Compound; Space group; Method; Remark; Mean electron mass [electron masses]
BeAu2SnS4; I-4; AK13; -; 0.21
AlSb3Nb4O16; P1, no. 1; PBEsol; doubtful: the cell isn't fully relaxed; 1.65
K3Tl2InO6; C2/m, no. 12; LDA; -; 0.29
ZnAlPO; Pca21, no. 29; AK13; -; 0.36
Ca4SiGeO8; F222; HISS; -; 0.46
ordered Sn0.8Si0.2S0.8Se1.2; P3m1, no. 156; r2SCAN+D3(BJ); -; 0.55
ordered Sn0.5Ge0.5Se0.25Te0.75; R3m, no. 160; r2SCAN+rVV10; -; 0.30
Sc5GaN6; Pmmm, no. 47; r2SCAN; doubtful; 0.28
ordered Cd0.4Zn0.6S0.6Se0.4; R3m, no. 160; r2SCAN; -; 0.15
MgLu2GeO6; R3, no. 146; PBEsol; -; 0.41
Ca3Te2Se; Immm; PBEsol; doubtful; 0.36
ordered Sc0.4In0.4Al0.2N; R3m, no. 160; EV93; -; 0.65